First-principles data

Task: estimate the HSE06@PBE result for SnSi5C6 in P3m1.
Answer: theoretical band-gap energy 1.61 eV